HfO<sub>4</sub>Zr (No. 65), +0.5% biaxial strain in the (001) plane by DFT-PBE → lowest zone-center optical phonon frequency (negative if imaginary) 106.6 1/cm, mean clamped-ion dielectric constant 4.859, orientationally averaged refractive index in the long-wavelength limit 2.204
InN<sub>2</sub>Sc (No. 166), -3% uniaxial strain along [0001] by DFT-r2SCAN → lowest zone-center optical phonon frequency (negative if imaginary) 150.4 1/cm
CGe<sub>3</sub> (No. 156) by DFT-PBE → lowest zone-center optical phonon frequency (negative if imaginary) -315.5 1/cm
InAl2P3 (P3m1), at 4 GPa by DFT-PBE → lowest zone-center optical phonon frequency (negative if imaginary) 59.41 1/cm, mean clamped-ion dielectric constant 8.751